Task: estimate the DFT-r2SCAN result for NiGe (nickel germanide) in P6/mmm.
Answer: bare intraband plasma frequency ħω_p 5.02 eV, smallest principal value of unscreened ħω_p 4.03 eV, lowest plasmon energy 18.53 eV, −ε_1/ε_2 at 633 nm 0.48, solar absorptivity of the opaque material 38 % and luminous transmittance of a 10 nm thick film 33 %

Task: estimate the DFT-r2SCAN result for Na3LiU3S8 in R-3m.
Answer: shortest U–S bond length 2.68 Å, shortest Li–S bond length 2.76 Å and shortest Na–S bond length 2.88 Å

Task: estimate the r²SCAN+U+rVV10 result for CsMnAcBr6 in P-31c.
Answer: net magnetization 0.56 Bohr magnetons per atom

Task: estimate the DFT-r2SCAN result for LaAu8Bi3 in R3m.
Answer: bare plasma frequency ω_pl 2.37 eV, √⟨v_F²⟩ 4.54 ×10⁵ m/s, bulk resistivity × electron mean free path 43.3 ×10⁻¹⁶ Ω m², plasma frequency along the direction where it is lowest 2.36 eV, largest principal plasma frequency 2.38 eV and ρλ product along the best axis 42.8 ×10⁻¹⁶ Ω m²